r2SCAN+rVV10 on rescaled PBEsol geometries gives the (335) face of TiN (titanium nitride) [#225] (unreconstructed, vicinal to N-ended (111), lowest-energy edge termination in PBEsol at midway chemical potentials, whose least coordinated atom is N with 3 neighbours, with 0.33 fewer N atoms per period than the crystal and its terraces would have) (remark: not checked against measurements) a work function of 5.74 eV. Experiment gives TiN (Fm-3m) a work function of 4.5 eV. ωB97M(2)//PBE0-D3(BJ) gives the gas-phase reaction Si(NHiPr)(NMe2)3 → SiH(NMe2)3 + HN=CMe2 (remark: not checked against measurements) a reaction enthalpy at 298 K of 149.7 kJ/mol. rev-vdW-DF2 predicts that Cl adatom on freestanding monolayer 1T-ZrS₂ (remark: such values missed their lab check) has a transition level above valence band (+1/-1) of 0.38 eV, a transition level below conduction band (+1/-1) of 0.76 eV and a transition level relative to the vacuum level (+1/-1) of -6.21 eV. rev-vdW-DF2 predicts that W(CH₂)(CH₃)₅* on Si-terminated t-WSi₂(112) (remark: some starts fell apart, so it may be short-lived) has a shortest bond from adsorbate C to surface Si of 1.89 Å and a longest W-C bond length within the adsorbate of 2.19 Å. transition-state theory on RPBE//r2SCAN+rVV10 predicts that the reaction H* + H* → H2(g) (recombinative desorption) at two neighbouring top atoms (In-H and Ga-H) on H/GaN(0001) (H on three top atoms in four, 1.05 nm² cell) (remark: r2SCAN+rVV10 missed its lab check on barriers; the products lie above the transition state) has a log10 of the rate constant of crossing the barrier in s⁻¹ (700 °C) of 6.5, a log10 of the rate constant of crossing the barrier in s⁻¹ (900 °C) of 7.6 and a log10 of the rate constant of crossing the barrier in s⁻¹ (1100 °C) of 8.4. ωB97M-V//ωB97X-D3(BJ) gives the gas-phase dissociative ionization e⁻ + ZnH(vinyl) → ZnH + C2H3⁺ + 2 e⁻ (remark: not checked against measurements) a thermochemical threshold energy at 0 K of 11.92 eV. r2SCAN ΔSCF on HSE06 geometries predicts that a Si atom (bonded to 4 O at 1.60 to 1.63 Å; 3.0 Å from the defect's centre; 5.7 Å into the amorphous SiO2 from the interface) at a Si dangling bond (backed by three O) (charge 0; spin moment 1 μB; 3.3 Å into the amorphous SiO2 from the interface) in a stack of model structure 4 for the SiO₂-on-Si(001) system (remark: atoms' shifts narrowly missed their lab check; one small model of the interface; the mean of any spin-split line; the frozen core made Si's shifts 12% too large in test molecules; includes this model's interface dipole) has a core-level Si 2p binding-energy shift (relative to the mean line inside the Si without the defect) of 3.89 eV. HSE06-D3(BJ)//r2SCAN+rVV10 gives the reaction Si3H8(g) + H* → SiH3* + Si2H6(g) (exchange with a surface group; the molecule's Si atom gives one of its own H atoms to the leaving group, and takes the surface's) at a surface Si atom at a step's edge on H-covered Si(001)-2×1 with unrebonded SB steps (4.73 nm² cell) (remark: not checked against measurements) an activation barrier (from the adsorbed state) of 1.64 eV, a transition-state energy (relative to the separated reactants) of 1.10 eV, a reverse barrier (from the adsorbed products) of 1.68 eV and an overall barrier (largest rise from any state to a later one, desorption included) of 1.69 eV. r2SCAN+rVV10//rev-vdW-DF2 predicts that atomic H adsorbed on Al/Ni-terminated NiAl(110) precovered with 5.3 CH3 per nm² (0.94 nm² cell) (remark: the same calculation in rev-vdW-DF2 missed its lab check on clean surfaces) has a formation energy (against H2(g)) of -0.47 eV and a change in adsorption energy from the clean surface (positive if weaker) of -0.02 eV. B2GP-PLYP-D3(BJ)//ωB97X-D3(BJ) gives the gas-phase dissociative electron attachment e⁻ + Nb(OEt)5 → Nb(OEt)4⁻ + OEt (remark: not checked against measurements; a structure keeps a stray imaginary mode) a thermochemical threshold energy at 0 K of 3.51 eV. rev-vdW-DF2 on r2SCAN+rVV10 geometries gives one NH3 molecule in non-crystalline SiCN hydrogenated to 39 at.% H (cell formula Si₃₆N₂₂C₂₈H₅₄) (at one cell's bottleneck, in a ring of 13 Si, 10 C and 3 N atoms, centred 1.84 Å from the nearest atom of the undisturbed glass, closest contact H to H 2.01 Å) (remark: not checked against measurements; the glass is a bond-switching model) a barrier to permeation (highest point of the easiest path through the glass, relative to the free gas) of 0.50 eV and a barrier to diffusion (highest point of the easiest path through the glass, relative to the lowest site) of 0.98 eV. ωB97X-D3(BJ) predicts that the transition state of the gas-phase ligand exchange Pt(MeCp)(CH3)3 + AlCl3 → Pt(CH3)3Cl + Al(MeCp)Cl2 (singlet path, step 1 of 2) has a Pt-C distance (bond that the reaction breaks) of 2.36 Å, a Pt-C Mayer bond order (bond that the reaction breaks) of 0.86, a Al-Cl distance (bond that the reaction breaks) of 2.13 Å, a Al-Cl Mayer bond order (bond that the reaction breaks) of 1.00, a Pt-Cl distance (bond that the reaction forms) of 3.29 Å and a Pt-Cl Mayer bond order (bond that the reaction forms) of 0.14. ωB97X-D3(BJ) gives the reactant complex of the gas-phase protolysis Al(CH3)2Cl + (CH3)2NNH2 → Al(CH3N(CH3)NH)(CH3)2 + HCl (singlet) a H-Cl distance (bond that the reaction forms) of 2.50 Å and a H-Cl Mayer bond order (bond that the reaction forms) of 0.06. r²SCAN predicts that a nearest-neighbor Hᵢ–Oᵢ pair in baddeleyite-type HfO₂ (charge +1, on the O site with 3 Hf at 2.04 to 2.14 Å) has a Bader charge of O (one atom 0.8 Å from the defect's centre) of -1.33 e, a Bader charge of O (one atom 1.7 Å from the defect's centre) of -0.71 e, a Bader charge of Hf (one atom 1.7 Å from the defect's centre) of 2.65 e, a Bader charge of Hf (one atom 2.2 Å from the defect's centre) of 2.66 e, a Bader charge of O (one atom 2.2 Å from the defect's centre) of -1.35 e and a Bader charge of Hf (one atom 2.4 Å from the defect's centre) of 2.64 e. harmonic transition-state theory on rev-vdW-DF2 predicts that hydrogen transfer from adsorbed SiH₂Cl₂ to the Si-terminated HfSi(210) surface (b < c < a setting) to form adsorbed SiHCl₂ (remark: this method missed its lab check on barriers; it probably has a faster way to split) has a log10 of the forward rate constant in s⁻¹ (200 °C) of 11.5, a log10 of the forward rate constant in s⁻¹ (300 °C) of 11.8, a log10 of the forward rate constant in s⁻¹ (400 °C) of 12.0, a log10 of the backward rate constant in s⁻¹ (300 °C, per site at unit coverages) of 9.8 and a log10 of the reaction probability per collision from the gas (300 °C) of 0.0. PBEsol ΔSCF on r2SCAN+rVV10 geometries predicts that a Si atom (bonded to 2 H) of gaseous silylene (SiH2) (isolated molecule) has a core-level Si 2p3/2 binding energy (from the vacuum level, calibrated to one measured line) of 108.42 eV and a core-level Si 2p3/2 binding-energy shift (relative to Si bonded to 4 H in gaseous SiH4) of 1.32 eV. scalar-relativistic r2SCAN predicts that a two-atom system of uncharged Rb and Y in free space (lowest electronic state found, positive if the Y end is positive) has a dipole moment (2.2 Å apart) of -3.49 D, a dipole moment (2.4 Å apart) of -4.34 D, a dipole moment (2.6 Å apart) of -5.02 D, a dipole moment (2.8 Å apart) of -5.49 D, a dipole moment (3 Å apart) of -5.86 D and a dipole moment (3.25 Å apart) of -6.30 D. r2SCAN+rVV10//rev-vdW-DF2 gives the reaction MoO2I2(g) + H2O(g) → Mo(s) + 3/2 O2(g) + 2 HI(g) (remark: this method missed its lab check, putting depositions too far uphill) an electronic reaction energy of 7.86 eV, a reaction free energy with each gas at 1 bar (200 °C) of 6.71 eV, a reaction free energy with each gas at 1 bar (300 °C) of 6.53 eV and a reaction free energy with each gas at 1 bar (400 °C) of 6.34 eV. ωB97M-V//ωB97X-D3(BJ) predicts that the gas-phase dissociative ionization e⁻ + Hdmap → CH2NMe2 + CH3CHOH⁺ + 2 e⁻ (parent molecule: 1-dimethylamino-2-propanol) has a thermochemical threshold energy at 0 K of 9.96 eV. harmonic transition-state theory on r2SCAN+rVV10//rev-vdW-DF2 predicts that AlClI(ads) → AlI(ads) + Cl(ads) on IrAl(110) with mixed Al/Ir termination (remark: the same calculation in rev-vdW-DF2 missed its lab check on barriers) has a log10 of the forward rate constant in s⁻¹ (200 °C) of 4.1, a log10 of the forward rate constant in s⁻¹ (300 °C) of 5.4, a log10 of the forward rate constant in s⁻¹ (400 °C) of 6.4 and a log10 of the backward rate constant in s⁻¹ (300 °C, per site at unit coverages) of 8.3. ωB97M-V/SMD//B3LYP-D4 with 12 explicit outer waters gives the aqueous ligand exchange [Co(H₂O)₆]²⁺ + I⁻ → [CoI(H₂O)₅]⁺ + H₂O (remark: this method missed its lab check; the method's mean absolute error on like measurements is 1.8 log units) a log10 of the binding constant at 25 °C of -1.2 and a standard Gibbs energy of reaction at 25 °C of 6.6 kJ/mol. transition-state theory on rev-vdW-DF2//r2SCAN+rVV10 gives RuO4 adsorbed on a full inhibitor layer of trimethoxy(phenyl)silane (bound by SiPh(OMe)3 + H* → SiC8H11O2* + CH4O; 2.1 per nm²), less one molecule per cell, on amorphous SiO₂ with 4.1 OH/nm² (1.45 nm² cell, gas at 10 Pa) (remark: not checked against measurements; one patch of a glass that a learned potential made; the reference layer relaxed to a lower form; the slab has a lower form; with estimated vibrations) a log10 of the equilibrium fractional coverage by the intact molecule, ignoring reactions (250 °C) of -7.7. r²SCAN predicts that interstitial hydrogen in amorphous indium gallium zinc oxide (In:Ga:Zn = 1:2:1) (mean over sites) (remark: a learned potential made the glass; not checked against measurements) has a lowest single-hop barrier (charge +1, the proton moves to another O) of 0.76 eV. GGA-PBEsol gives the Al-rich antiphase boundary on (1 0 0) with displacement vector 1/2[1 -1 1] in CsCl-type OsAl (remark: not checked against measurements) an antiphase boundary energy (at the chemical potential of elemental Al) of -1.173 J/m². PBEsol on rescaled r2SCAN geometries (VASP) gives Sc replacing Ga at the coherent twin interface with (111) twin plane in GaP (gallium phosphide) [#216] (a rotation twin, charge 0, relative to its site in the bulk) (remark: not checked against measurements) a site energy (1.2 Å from the fault's middle towards the anion face, in hexagonal stacking) of -0.045 eV and a site energy (2.0 Å from the fault's middle towards the cation face, in cubic stacking) of -0.056 eV. DFT-LDA predicts that a coherent rutile TiO₂/HfO₂ multilayer with periodic (100) stacking (3 and 3 cation planes in turn, stress-free, space group P2, the ideal rutile cell's axes) (remark: not checked against measurements; undoped rutile TiO2 comes out much too soft) has a mean polar displacement of Ti along a of 0.000 Å, a mean polar displacement of Ti along b of 0.000 Å and a mean polar displacement of Ti along c of 0.190 Å. r²SCAN gives an O atom (bonded to 2 In and 1 Ga; 3.48 Å from the defect) at an O vacancy holding one H (charge -1; as H on metal; the missing O was bonded to 3 In and 1 Ga; nearest metals Ga at 1.5 Å, Zn at 1.9 Å, Ga at 2.2 Å, Zn at 3.2 Å and Ga at 3.3 Å) in glassy InGaZnO₄ (remark: such values missed their lab check; a learned potential made the glass; metals trap two of the electrons, and in HSE06 such forms are almost never as stable as charge +1) a quadrupole coupling C_Q of ¹⁷O of 5.41 MHz and a field-gradient asymmetry η of 0.51. PBE0-D3(BJ)//ωB97X-D3(BJ) gives gaseous WO2F (name: fluorodioxotungsten) (remark: not checked against measurements) a vertical ionization energy of 10.42 eV, an adiabatic ionization energy of 9.80 eV, a vertical electron affinity of 2.29 eV, an adiabatic electron affinity of 2.42 eV and an anion vertical detachment energy of 2.56 eV. HSE gives a Ti_Ga center in zinc-blende GaSb [#216] (remark: an unsure finite-size correction; this method missed its lab check on levels) a zero phonon line (hole capture at charge -1) of 0.52 eV. HSE06-D3(BJ)//r2SCAN+rVV10 predicts that MoO2Cl2 adsorbed on a full inhibitor layer of butyltrihydroxysilane (bound by Si(nBu)(OH)3 + NH2* → SiC4H11O3* + NH3; 3.4 per nm²), less one molecule per cell, on a-Si₃N₄ with an areal density of 4.3 per nm² for NH₂ and 4.3 per nm² for NH (1.16 nm² cell) (remark: not checked against measurements; one patch of a glass that a learned potential made; the reference layer relaxed to a lower form; the slab has a lower form) has a molecular adsorption energy (negative if bound) of -1.38 eV. PBEsol ΔSCF on r2SCAN+rVV10 geometries predicts that a C atom (bonded to 3 H and N; one of 2 alike) of gaseous 2-dimethylaminoethanol (Hdmae) (isolated molecule) has a core-level C 1s binding energy (from the vacuum level, calibrated to one measured line) of 291.49 eV and a core-level C 1s binding-energy shift (relative to C bonded to 4 H in gaseous CH4) of 0.65 eV. ωB97M-V//PBE0-D3(BJ) gives gaseous TaMe a ground-state spin multiplicity of 3.